DFT results

tetragonal Si (space group P4_2/mnm, no. 136) by LC-ωPBE (remark: doubtful: it includes the strain energy of another functional's geometry) → structural energy difference relative to the P43212 form -27.68 meV atom⁻¹